Computed values

According to scalar-relativistic LDA, a free pair of neutral arsenic and bismuth atoms (lowest-energy electronic solution found, vs. two non-interacting atoms) (remark: not checked against measurements; lacks spin-orbit coupling, which matters here) has a V(r = 1.8 Å) of 2.545 eV, a V(r = 2 Å) of -2.316 eV and a V(r = 2.2 Å) of -4.097 eV.

At the scalar-relativistic Hartree-Fock level, a free pair of neutral sodium and rubidium atoms (lowest-energy electronic solution found, vs. two non-interacting atoms) (remark: not checked against measurements) shows a V(r = 0.5 Å) of 864.4 eV, a V(r = 0.6 Å) of 507.4 eV, a V(r = 0.7 Å) of 299.3 eV, a V(r = 0.8 Å) of 184.3 eV, a V(r = 0.9 Å) of 120.2 eV and a V(r = 1 Å) of 82.49 eV.